Computed values

CaLa₂O₄ (calcium lanthanum oxide) (Fd3̄m, no. 227) / hybrid DFT (HSE06) / computed band gap: 5.29 eV